| Crystal | Symmetry | measured | Theory | Remark | Result |
|---|---|---|---|---|---|
| Br₂CsITl | P4/mmm | - | MACE-MPA-0 (machine-learned potential) | - | G_VRH 5.48 GPa; Hill-averaged Young's modulus 14.79 GPa; highest Γ-point phonon frequency of the simulation cell 105.0 1/cm; ν_VRH 0.349; aggregate compressional wave velocity V_P 2.244 km/s; shear sound speed (polycrystalline) 1.081 km/s |
| HfTiZr2Si4O16 | C2 | - | MACE-MPA-0 (machine-learned potential) | - | G_VRH 88.02 GPa; Hill-averaged Young's modulus 231.5 GPa; highest Γ-point phonon frequency of the simulation cell 863.5 1/cm; alloy formation enthalpy from the I-4 parent compounds HfZrSi₂O₈ and TiZrSi₂O₈ 1.374 meV/atom |
| Ge₇Si₅ | Cm | - | DFT-PBEsol | - | G_VRH 52.37 GPa; Hill-averaged Young's modulus 128.9 GPa; ν_VRH 0.230; estimated Vickers hardness (empirical correlation) 7.909 GPa |
| Ge₆NbTa₂ | C222 | - | PET-MAD-S 1.6 (machine-learned potential) | - | G_VRH 115.6 GPa; Hill-averaged Young's modulus 271.9 GPa |
| SSeTe₄Zn₆ | C2 | - | Stillinger-Weber (force field) | - | G_VRH 29.01 GPa; Hill-averaged Young's modulus 77.00 GPa; highest Γ-point phonon frequency of the simulation cell 407.4 1/cm; alloy formation enthalpy from the C222 parent compounds Zn₃SeTe₂ and Zn₃STe₂ 0.281 meV/atom |
| rock-salt niobium(IV) carbide | Fm-3m | shear modulus 200 GPa (cubic, 293 K), Young's modulus 580 GPa, C11 620 GPa (rock salt, single crystal), C12 200 GPa (rock salt, single crystal), C44 150 GPa (rock salt, single crystal) | PET-MAD-S 1.6 (machine-learned potential) | - | G_VRH 107.9 GPa; Hill-averaged Young's modulus 277.3 GPa; c11 499.9 GPa; c12 72.33 GPa; c44 65.70 GPa |
| As₃NSi₃ | P6₃/m | - | PET-MAD-S 1.6 (machine-learned potential) | - | G_VRH 38.23 GPa; Hill-averaged Young's modulus 98.54 GPa; c11 126.5 GPa; c12 52.12 GPa; c13 54.45 GPa; c33 124.7 GPa |
| LaO₁₄Y₃Zr₄ | R-3m | - | SevenNet-0+D3(BJ) (machine-learned potential) | - | G_VRH 79.06 GPa; Hill-averaged Young's modulus 204.4 GPa; highest Γ-point phonon frequency of the simulation cell 753.5 1/cm; alloy formation enthalpy from the Fd-3m parent compounds La₂Zr₂O₇ and Y₂Zr₂O₇ 3.595 meV/atom; ν_VRH 0.292; aggregate compressional wave velocity V_P 6.987 km/s |
| BaO₉Sn₂Sr₂Ti | P-3m1 | - | DFT-PBE | - | G_VRH 89.83 GPa; Hill-averaged Young's modulus 224.2 GPa; c11 269.3 GPa; c12 87.75 GPa; c13 87.74 GPa; c33 267.4 GPa |
| NbMo2 | Fmmm | - | PET-MAD-S 1.6 (machine-learned potential) | - | G_VRH 76.98 GPa; Hill-averaged Young's modulus 199.1 GPa; ν_VRH 0.293; aggregate compressional wave velocity V_P 5.238 km/s; shear sound speed (polycrystalline) 2.834 km/s; Θ_D (elastic) 370.2 K |
| Ta2VC3 | Immm | - | PET-MAD-S 1.6 (machine-learned potential) | - | G_VRH 158.9 GPa; Hill-averaged Young's modulus 393.1 GPa; highest Γ-point phonon frequency of the simulation cell 646.0 1/cm; alloy formation enthalpy from the Fm-3m parent compounds TaC and VC 0.593 meV/atom; ν_VRH 0.237; aggregate compressional wave velocity V_P 6.224 km/s |
| AuPb₄Pd | I422 | - | EAM (force field) | doubtful: it relaxed to a cell whose proportions differ from the given one's by over 8% | G_VRH 10.14 GPa; Hill-averaged Young's modulus 28.73 GPa; highest Γ-point phonon frequency of the simulation cell 137.9 1/cm; ν_VRH 0.416; aggregate compressional wave velocity V_P 2.407 km/s; shear sound speed (polycrystalline) 0.912 km/s |